| compound | system | functional | remark | effective thin-film piezoelectric coefficient d<sub>33</sub>,f (substrate-clamped, along the surface normal) [pm/V] |
|---|---|---|---|---|
| polar orthorhombic (Pca21) Hf0.5Zr0.5O2 with Ce on 6.25% of the cation sites | (001) film at -1% biaxial strain, one quasi-random Hf15Zr15Ce2O64 cell, single domain, axis 1 the long one and 3 along the polarization as counted from fluorite | r²SCAN+rVV10 | not checked against measurements | -3.31 |
| Pca2₁ ZrO<sub>2</sub> | (001)-oriented film, ε = +3% (biaxial), monodomain, x1 along the long cell axis, x3 along P referenced to fluorite | LDA | not checked against measurements | -8.15 |